Relaxed structures from a DFT study of Te on Ge's site at the Lomer edge dislocation in Ge (Fd-3m)

They can include metastable forms and reference structures, such as a clean host or a free molecule. Learned potentials proposed many of the starting structures, and made any amorphous part.

The defect in the dipole's cell (Ge559Te), relaxed in r2SCAN:
560
Lattice="19.962 -20.1924 -2.0262 19.9653 20.1924 1.9898 0 0 16.0607" pbc="T T T"
Ge 20.062 -18.039 -0.017
Ge 22.161 -16.588 -0.02
Ge 18.188 -16.548 -0.014
Ge 20.502 -12.268 -0.016
Ge 24.511 -12.274 -0.022
Ge 16.595 -12.21 -0.01
Ge 12.668 -12.061 0.012
Ge 26.578 -10.851 -0.025
Ge 10.642 -10.752 -0.008
Ge 14.68 -10.75 -0.008
Ge 18.57 -10.792 -0.016
Ge 22.512 -10.821 -0.019
Ge 8.647 -6.765 -0.007
Ge 12.647 -6.763 -0.01
Ge 16.527 -6.602 -0.013
Ge 20.405 -6.495 -0.018
Ge 24.435 -6.461 -0.023
Ge 28.558 -6.32 -0.026
Ge 32.656 -6.318 -0.031
Ge 10.646 -5.47 -0.01
Ge 6.78 -5.259 -0.008
Ge 14.515 -5.259 -0.012
Ge 18.369 -5.056 -0.016
Ge 22.348 -5.039 -0.02
Ge 26.405 -4.965 -0.022
Ge 34.811 -4.963 -0.033
Ge 30.607 -4.789 -0.026
Ge 9.403 -1.307 -0.009
Ge 11.896 -1.306 -0.011
Ge 5.636 -0.821 -0.005
Ge 15.661 -0.82 -0.015
Ge 19.686 -0.751 -0.019
Ge 1.608 -0.749 -0.002
Ge 23.706 -0.707 -0.019
Ge 37.506 -0.703 -0.037
Ge 27.792 -0.587 -0.024
Ge 33.415 -0.585 -0.03
Ge 19.688 -19.443 1.99
Ge 22.346 -15.157 1.988
Ge 18.371 -15.131 1.994
Ge 20.407 -13.695 1.99
Ge 24.435 -13.738 1.985
Ge 16.53 -13.584 1.996
Ge 10.645 -9.416 2.002
Ge 14.67 -9.412 2
Ge 18.568 -9.397 1.992
Ge 22.511 -9.37 1.989
Ge 26.577 -9.351 1.983
Ge 30.608 -9.341 1.979
Ge 8.628 -8.097 2
Ge 12.661 -8.096 1.997
Ge 16.599 -7.972 1.994
Ge 20.501 -7.921 1.99
Ge 24.514 -7.923 1.986
Ge 28.587 -7.832 1.982
Ge 10.648 -4.168 1.998
Ge 6.87 -3.897 2
Ge 14.429 -3.896 1.996
Ge 18.184 -3.639 1.991
Ge 22.16 -3.609 1.987
Ge 26.259 -3.508 1.985
Ge 34.955 -3.503 1.974
Ge 30.605 -3.254 1.979
Ge 8.875 -2.594 1.998
Ge 12.423 -2.596 1.997
Ge 5.188 -2.216 2.002
Ge 16.111 -2.215 1.993
Ge 20.062 -2.152 1.99
Ge 24.071 -2.115 1.991
Ge 37.146 -2.114 1.972
Ge 28.233 -1.984 1.992
Ge 32.977 -1.984 1.985
Ge 8.279 1.972 2.001
Ge 13.019 1.971 1.995
Ge 4.113 2.112 2.007
Ge 17.179 2.113 1.989
Ge 21.183 2.153 1.989
Ge 25.12 2.211 1.989
Ge 36.086 2.213 1.98
Ge 28.808 2.59 1.998
Ge 32.4 2.588 1.996
Ge 10.648 3.241 1.998
Ge 6.307 3.497 2.003
Ge 14.987 3.501 1.993
Ge 19.088 3.61 1.99
Ge 23.055 3.647 1.988
Ge 26.803 3.892 1.997
Ge 34.403 3.893 1.993
Ge 30.604 4.133 2.048
Ge 8.626 7.822 2
Ge 12.667 7.824 1.996
Ge 16.741 7.922 1.991
Ge 20.749 7.928 1.988
Ge 24.655 7.982 1.987
Ge 28.584 8.13 2.005
Ge 10.647 9.333 1.998
Ge 14.675 9.345 1.995
Ge 18.74 9.376 1.989
Ge 22.681 9.403 1.985
Ge 26.57 9.441 1.988
Ge 24.733 13.59 1.983
Ge 16.822 13.737 1.992
Ge 20.854 13.701 1.987
Ge 22.891 15.137 1.985
Ge 18.911 15.157 1.99
Ge 20.06 -18.038 3.997
Ge 22.161 -16.589 3.995
Ge 18.185 -16.548 3.998
Ge 20.501 -12.268 3.998
Ge 24.511 -12.274 3.993
Ge 16.595 -12.209 4.001
Ge 12.662 -12.076 4.003
Ge 26.578 -10.851 3.99
Ge 10.642 -10.761 4.005
Ge 14.671 -10.76 4.002
Ge 18.57 -10.792 4
Ge 22.511 -10.821 3.996
Ge 8.647 -6.764 4.007
Ge 12.647 -6.763 4.003
Ge 16.529 -6.6 4.001
Ge 20.405 -6.495 3.997
Ge 24.436 -6.46 3.993
Ge 28.559 -6.319 3.989
Ge 32.655 -6.317 3.984
Ge 10.646 -5.469 4.005
Ge 6.78 -5.259 4.007
Ge 14.514 -5.259 4.003
Ge 18.37 -5.055 3.999
Ge 22.348 -5.039 3.996
Ge 26.406 -4.964 3.994
Ge 34.81 -4.962 3.982
Ge 30.607 -4.786 3.988
Ge 9.403 -1.307 4.006
Ge 11.896 -1.306 4.005
Ge 5.636 -0.82 4.011
Ge 15.661 -0.82 4
Ge 19.685 -0.751 3.997
Ge 1.608 -0.748 4.014
Ge 23.709 -0.704 3.997
Ge 37.503 -0.7 3.979
Ge 27.807 -0.569 3.993
Ge 33.401 -0.566 3.987
Ge 7.866 0.557 4.008
Ge 13.432 0.559 4.003
Ge 3.761 0.697 4.014
Ge 17.535 0.701 3.997
Ge 21.562 0.752 3.996
Ge 25.581 0.819 3.996
Ge 35.628 0.818 3.986
Ge 29.355 1.288 3.996
Ge 31.852 1.289 3.994
Ge 10.648 4.775 4.006
Ge 6.443 4.957 4.011
Ge 14.849 4.959 4
Ge 18.903 5.039 3.997
Ge 22.874 5.063 3.994
Ge 26.73 5.266 3.998
Ge 34.481 5.266 3.993
Ge 30.607 5.496 4.015
Ge 8.599 6.308 4.008
Ge 12.695 6.31 4.003
Ge 16.816 6.46 4
Ge 20.84 6.502 3.995
Ge 24.716 6.609 3.993
Ge 28.595 6.772 3.995
Ge 32.617 6.773 3.992
Ge 14.677 10.845 4.002
Ge 18.744 10.827 3.997
Ge 22.687 10.798 3.993
Ge 26.585 10.779 3.996
Ge 24.657 12.221 3.992
Ge 16.741 12.273 3.999
Ge 20.755 12.274 3.994
Ge 12.667 12.362 4.004
Ge 19.1 16.589 3.998
Ge 23.08 16.554 3.993
Ge 21.201 18.04 3.996
Ge 19.688 -19.443 6.003
Ge 22.345 -15.157 6.003
Ge 18.371 -15.131 6.005
Ge 20.407 -13.695 6.004
Ge 24.435 -13.738 6
Ge 16.53 -13.584 6.007
Ge 10.645 -9.416 6.008
Ge 14.67 -9.412 6.004
Ge 18.568 -9.396 6.007
Ge 22.511 -9.37 6.003
Ge 26.578 -9.351 5.998
Ge 30.608 -9.34 5.994
Ge 8.628 -8.097 6.014
Ge 12.661 -8.096 6.01
Ge 16.599 -7.972 6.008
Ge 20.501 -7.921 6.006
Ge 24.514 -7.923 6.001
Ge 28.587 -7.832 5.997
Ge 10.648 -4.168 6.013
Ge 6.87 -3.897 6.015
Ge 14.429 -3.896 6.011
Ge 18.184 -3.639 6.007
Ge 22.16 -3.609 6.002
Ge 26.261 -3.506 6
Ge 34.953 -3.501 5.989
Ge 30.605 -3.251 5.994
Ge 8.874 -2.594 6.014
Ge 12.423 -2.596 6.012
Ge 5.188 -2.216 6.017
Ge 16.111 -2.215 6.008
Ge 20.062 -2.153 6.005
Ge 24.071 -2.115 6.004
Ge 37.146 -2.115 5.985
Ge 28.234 -1.982 5.998
Ge 32.976 -1.982 5.991
Ge 8.279 1.972 6.016
Ge 13.019 1.971 6.01
Ge 4.113 2.112 6.022
Ge 17.179 2.113 6.004
Ge 21.185 2.154 6.003
Ge 25.125 2.216 5.999
Ge 36.081 2.217 5.99
Ge 28.823 2.595 5.995
Ge 32.385 2.594 5.993
Ge 10.648 3.241 6.013
Ge 6.307 3.497 6.018
Ge 14.987 3.5 6.008
Ge 19.088 3.609 6.005
Ge 23.058 3.646 6.001
Ge 26.814 3.891 5.997
Ge 34.392 3.892 5.992
Ge 30.604 4.159 5.994
Ge 8.626 7.822 6.015
Ge 12.667 7.824 6.011
Ge 16.741 7.922 6.006
Ge 20.749 7.928 6.001
Ge 24.655 7.985 5.999
Ge 28.589 8.115 5.996
Ge 10.647 9.333 6.013
Ge 14.675 9.345 6.01
Ge 18.74 9.376 6.004
Ge 22.681 9.403 6
Ge 26.579 9.431 5.998
Ge 24.731 13.593 5.998
Ge 16.821 13.737 6.007
Ge 20.854 13.701 6.002
Ge 22.89 15.138 6
Ge 18.911 15.157 6.005
Ge 20.061 -18.039 8.011
Ge 22.161 -16.588 8.009
Ge 18.187 -16.548 8.011
Ge 20.502 -12.268 8.012
Ge 24.511 -12.274 8.008
Ge 16.594 -12.21 8.013
Ge 12.667 -12.061 7.994
Ge 26.578 -10.851 8.005
Ge 10.642 -10.752 8.018
Ge 14.68 -10.75 8.012
Ge 18.57 -10.792 8.015
Ge 22.511 -10.821 8.011
Ge 8.647 -6.764 8.02
Ge 12.647 -6.763 8.017
Ge 16.527 -6.602 8.016
Ge 20.405 -6.495 8.013
Ge 24.436 -6.46 8.008
Ge 28.559 -6.319 8.004
Ge 32.655 -6.317 7.999
Ge 10.646 -5.47 8.02
Ge 6.78 -5.259 8.022
Ge 14.515 -5.259 8.018
Ge 18.369 -5.056 8.015
Ge 22.348 -5.038 8.011
Ge 26.405 -4.964 8.006
Ge 34.81 -4.962 7.995
Ge 30.607 -4.786 8
Ge 9.403 -1.307 8.021
Ge 11.896 -1.306 8.02
Ge 5.636 -0.82 8.026
Ge 15.661 -0.82 8.015
Ge 19.686 -0.751 8.012
Ge 1.608 -0.748 8.029
Ge 23.709 -0.704 8.01
Ge 37.503 -0.7 7.992
Ge 27.806 -0.569 8.002
Ge 33.401 -0.566 7.996
Ge 7.866 0.557 8.024
Ge 13.432 0.559 8.018
Ge 3.761 0.697 8.029
Ge 17.535 0.701 8.011
Ge 21.562 0.753 8.01
Ge 25.581 0.819 8.003
Ge 35.628 0.819 7.993
Ge 29.355 1.288 7.994
Ge 31.852 1.289 7.992
Ge 10.648 4.775 8.021
Ge 6.443 4.957 8.026
Ge 14.849 4.959 8.015
Ge 18.903 5.039 8.011
Ge 22.874 5.063 8.006
Ge 26.729 5.266 7.996
Ge 34.481 5.266 7.991
Ge 30.606 5.495 7.974
Ge 8.599 6.308 8.023
Ge 12.694 6.31 8.018
Ge 16.816 6.46 8.014
Ge 20.84 6.502 8.009
Ge 24.716 6.609 8.004
Ge 28.595 6.772 7.997
Ge 32.617 6.773 7.994
Ge 14.677 10.845 8.017
Ge 18.744 10.827 8.011
Ge 22.687 10.799 8.007
Ge 26.585 10.779 8
Ge 24.657 12.221 8.005
Ge 16.741 12.274 8.014
Ge 20.754 12.275 8.01
Ge 12.667 12.362 8.018
Ge 19.1 16.589 8.013
Ge 23.08 16.554 8.009
Ge 21.201 18.039 8.011
Ge 30.604 4.132 9.941
Ge 19.688 -19.443 10.018
Ge 22.345 -15.157 10.018
Ge 18.373 -15.131 10.018
Ge 20.408 -13.693 10.019
Ge 24.435 -13.738 10.015
Ge 16.534 -13.581 10.024
Ge 10.645 -9.411 10.022
Ge 14.668 -9.414 10.023
Ge 18.567 -9.396 10.022
Ge 22.51 -9.37 10.019
Ge 26.577 -9.351 10.013
Ge 30.608 -9.341 10.01
Ge 8.626 -8.094 10.029
Ge 12.662 -8.093 10.025
Ge 16.597 -7.973 10.024
Ge 20.5 -7.921 10.021
Ge 24.513 -7.923 10.016
Ge 28.587 -7.832 10.011
Ge 10.648 -4.168 10.028
Ge 6.87 -3.897 10.03
Ge 14.429 -3.896 10.026
Ge 18.184 -3.639 10.022
Ge 22.16 -3.609 10.018
Ge 26.259 -3.508 10.014
Ge 34.955 -3.503 10.004
Ge 30.605 -3.254 10.009
Ge 8.874 -2.594 10.028
Ge 12.423 -2.596 10.027
Ge 5.188 -2.216 10.033
Ge 16.111 -2.215 10.024
Ge 20.062 -2.152 10.02
Ge 24.071 -2.115 10.018
Ge 37.146 -2.114 9.998
Ge 28.233 -1.984 10.004
Ge 32.976 -1.984 9.997
Ge 8.279 1.972 10.031
Ge 13.019 1.971 10.025
Ge 4.113 2.112 10.037
Ge 17.179 2.113 10.019
Ge 21.183 2.153 10.017
Ge 25.119 2.211 10.008
Ge 36.086 2.213 10
Ge 28.807 2.589 9.993
Ge 32.4 2.588 9.991
Ge 10.648 3.241 10.028
Ge 6.307 3.497 10.033
Ge 14.987 3.501 10.023
Ge 19.088 3.61 10.019
Ge 23.055 3.647 10.013
Ge 26.803 3.892 9.996
Ge 34.403 3.893 9.992
Ge 8.626 7.822 10.03
Ge 12.667 7.824 10.026
Ge 16.741 7.922 10.021
Ge 20.749 7.928 10.015
Ge 24.655 7.983 10.01
Ge 28.583 8.13 9.987
Ge 10.647 9.333 10.028
Ge 14.675 9.345 10.025
Ge 18.74 9.376 10.019
Ge 22.681 9.403 10.015
Ge 26.57 9.441 10.008
Ge 24.733 13.591 10.013
Ge 16.821 13.737 10.023
Ge 20.854 13.701 10.018
Ge 22.891 15.137 10.016
Ge 18.911 15.157 10.02
Ge 30.606 5.645 11.787
Ge 20.058 -18.04 12.027
Ge 22.159 -16.588 12.025
Ge 18.188 -16.541 12.029
Ge 20.501 -12.269 12.028
Ge 24.511 -12.274 12.023
Ge 16.595 -12.21 12.031
Ge 12.656 -12.058 12.034
Ge 26.578 -10.851 12.02
Ge 14.677 -10.754 12.032
Ge 18.57 -10.791 12.03
Ge 22.511 -10.821 12.026
Ge 10.642 -10.74 12.035
Ge 8.647 -6.764 12.037
Ge 12.647 -6.763 12.034
Ge 16.528 -6.602 12.032
Ge 20.405 -6.495 12.028
Ge 24.435 -6.461 12.023
Ge 28.558 -6.32 12.019
Ge 32.656 -6.318 12.014
Ge 10.646 -5.469 12.036
Ge 6.78 -5.259 12.038
Ge 14.515 -5.259 12.033
Ge 18.369 -5.056 12.03
Ge 22.348 -5.039 12.026
Ge 26.405 -4.965 12.022
Ge 34.811 -4.963 12.01
Ge 30.607 -4.789 12.015
Ge 9.403 -1.307 12.036
Ge 11.896 -1.306 12.035
Ge 5.636 -0.82 12.041
Ge 15.662 -0.82 12.031
Ge 19.686 -0.751 12.027
Ge 1.608 -0.749 12.044
Ge 23.706 -0.707 12.026
Ge 37.506 -0.703 12.008
Ge 27.792 -0.587 12.018
Ge 33.415 -0.584 12.013
Ge 7.866 0.557 12.039
Ge 13.432 0.559 12.033
Ge 3.76 0.697 12.044
Ge 17.535 0.701 12.027
Ge 21.562 0.753 12.025
Ge 25.575 0.822 12.017
Ge 35.634 0.821 12.008
Ge 29.356 1.266 11.976
Ge 31.85 1.268 11.974
Ge 10.648 4.775 12.036
Ge 6.443 4.957 12.041
Ge 14.85 4.959 12.03
Ge 18.903 5.039 12.026
Ge 22.872 5.063 12.019
Ge 26.719 5.253 12.002
Ge 34.491 5.254 11.997
Ge 8.599 6.308 12.038
Ge 12.695 6.31 12.034
Ge 16.816 6.46 12.03
Ge 20.839 6.504 12.024
Ge 24.711 6.612 12.021
Ge 28.54 6.812 12.012
Ge 32.671 6.813 12.009
Ge 14.677 10.845 12.032
Ge 18.744 10.827 12.027
Ge 22.687 10.799 12.022
Ge 26.587 10.777 12.019
Ge 24.658 12.22 12.022
Ge 16.741 12.273 12.029
Ge 20.755 12.275 12.025
Ge 12.667 12.362 12.033
Ge 19.099 16.589 12.028
Ge 23.08 16.554 12.024
Ge 21.201 18.04 12.026
Ge 19.688 -19.443 14.036
Ge 22.345 -15.157 14.034
Ge 18.373 -15.131 14.041
Ge 20.408 -13.693 14.036
Ge 24.435 -13.738 14.03
Ge 16.534 -13.581 14.04
Ge 10.645 -9.411 14.049
Ge 14.668 -9.414 14.041
Ge 18.567 -9.396 14.038
Ge 22.51 -9.37 14.034
Ge 26.577 -9.351 14.028
Ge 30.608 -9.341 14.025
Ge 8.626 -8.094 14.045
Ge 12.662 -8.093 14.042
Ge 16.597 -7.973 14.039
Ge 20.5 -7.921 14.036
Ge 24.513 -7.924 14.032
Ge 28.587 -7.832 14.027
Ge 10.648 -4.168 14.043
Ge 6.87 -3.897 14.045
Ge 14.429 -3.896 14.041
Ge 18.184 -3.64 14.037
Ge 22.159 -3.61 14.033
Ge 26.258 -3.509 14.03
Ge 34.956 -3.505 14.019
Ge 30.605 -3.259 14.025
Ge 8.875 -2.594 14.044
Ge 12.423 -2.596 14.043
Ge 5.188 -2.216 14.048
Ge 16.111 -2.215 14.039
Ge 20.062 -2.153 14.035
Ge 24.07 -2.116 14.035
Ge 37.147 -2.115 14.015
Ge 28.235 -1.989 14.028
Ge 32.975 -1.989 14.021
Ge 8.278 1.972 14.047
Ge 13.02 1.971 14.04
Ge 17.181 2.113 14.034
Ge 21.187 2.152 14.033
Ge 25.115 2.207 14.029
Ge 36.089 2.209 14.021
Ge 28.704 2.448 14.026
Ge 32.502 2.449 14.024
Ge 10.648 3.242 14.044
Ge 6.306 3.497 14.048
Ge 14.988 3.501 14.038
Ge 19.09 3.611 14.035
Ge 23.054 3.655 14.031
Ge 26.787 3.915 14.028
Ge 34.418 3.916 14.023
Te 30.603 4.232 14.024
Ge 8.626 7.822 14.046
Ge 12.667 7.824 14.041
Ge 16.742 7.922 14.037
Ge 20.75 7.928 14.032
Ge 24.655 7.983 14.029
Ge 28.595 8.133 14.027
Ge 10.647 9.333 14.043
Ge 14.675 9.345 14.04
Ge 18.74 9.376 14.034
Ge 22.681 9.404 14.03
Ge 26.573 9.437 14.028
Ge 24.733 13.591 14.029
Ge 16.821 13.737 14.038
Ge 20.854 13.701 14.033
Ge 22.891 15.137 14.031
Ge 18.911 15.157 14.035
Ge 4.111 2.112 14.052
Ge 13.432 0.559 16.048
Ge 17.535 0.701 16.042
Ge 21.562 0.753 16.042
Ge 25.576 0.821 16.042
Ge 35.634 0.821 16.033
Ge 14.85 4.959 16.046
Ge 18.903 5.039 16.042
Ge 22.872 5.063 16.042
Ge 34.491 5.254 16.048
Ge 12.695 6.31 16.049
Ge 16.816 6.46 16.045
Ge 20.839 6.504 16.041
Ge 24.711 6.612 16.037
Ge 28.541 6.811 16.041
Ge 32.671 6.813 16.038
Ge 14.677 10.845 16.048
Ge 18.744 10.826 16.042
Ge 22.688 10.798 16.039
Ge 26.587 10.777 16.038
Ge 24.658 12.22 16.036
Ge 16.741 12.273 16.044
Ge 20.755 12.274 16.04
Ge 12.667 12.362 16.049
Ge 19.1 16.588 16.043
Ge 23.08 16.554 16.039
Ge 21.201 18.039 16.041
Ge 7.866 0.557 16.054
Ge 3.76 0.697 16.06
Ge 29.356 1.266 16.075
Ge 31.85 1.268 16.073
Ge 10.648 4.775 16.052
Ge 6.443 4.957 16.056
Ge 26.719 5.254 16.053
Ge 8.599 6.308 16.054
Ge 30.606 5.643 16.261
